1. freestanding HfO2 membrane with (100) faces and 8 cation layers, derived from the tetragonal P42/nmc polymorph, Miller indices referred to a 3.6 × 3.6 × 5.2 Å cell, NH substituted for O, 1 per 37 Å² surface cell on each side: LDA on r2SCAN+rVV10 geometries (remark: not checked against measurements) energy of the parent bulk crystal relative to the bulk monoclinic (P21/c) phase 114.6 meV per cation
2. freestanding ZrO2 membrane with (101) faces and 2 cation layers, derived from the tetragonal P42/nmc polymorph, hkl for a 3.6 × 3.6 × 5.2 Å cell, adsorbate-free, in-plane cell optimized, areas quoted as cleaved: r2SCAN on r2SCAN+rVV10 geometries (remark: not checked against measurements) energy of the parent bulk crystal relative to the bulk monoclinic (P21/c) phase 79.8 meV per cation
3. a free-standing (100) film of 3 cation layers cut from polar orthorhombic (Pca21) Hf0.5Zr0.5O2, polar axis c, Hf and Zr in alternate planes, bare, faces named by its polarization as cut: one-shot HSE06 on r2SCAN+rVV10 orbitals and geometries (remark: not checked against measurements) energy of the parent bulk crystal relative to the bulk monoclinic (P21/c) phase 66.1 meV per cation